Computed values

| compound | space group | system | theory | remark | volume per atom [A^3/atom] |
|---|---|---|---|---|---|
| rhombohedral In3AlMg2O8 | R-3m, rhombohedral | - | MACE-MPA-0 (machine-learned potential) | - | 12.3 |
| hexagonal CuNbSe2 | P63mc, hexagonal | - | DFT (r2SCAN) | - | 18.9 |
| orthorhombic PbIn5Fe6 | Immm, orthorhombic | - | DFT (PBEsol) | - | 17.5 |
| LiHgBiF6 | P3 | - | DFT (PBEsol) | - | 12.2 |
| tetragonal GaCuMg4 | I422, tetragonal | - | hybrid DFT (HSE06) | - | 19.3 |
| orthorhombic Cd2MgS3 | Immm, orthorhombic | - | DFT (PBEsol) | - | 18.9 |
| trigonal Zn5CdS4Se2 | P3m1, trigonal | - | MS0 | doubtful: the cell isn't fully relaxed | 21.7 |
| hexagonal HfScN | P-6m2, hexagonal | - | DFT (PBEsol) | - | 15.1 |
| ZrTe2 | R-3m | -1.2% uniaxial strain along [11-20] | vdW-DF3-opt2 | - | 30.8 |
| rhombohedral WV4 | R-3m, rhombohedral | - | hybrid DFT (HSE06) | - | 13.6 |
| triclinic GaCl2I | P-1, triclinic | at 2 GPa | MACE-MPA-0+D3(BJ) (machine-learned potential) | - | 28.0 |
| Zn7Rh2 | P-31m | - | DFT (PBEsol) | - | 13.7 |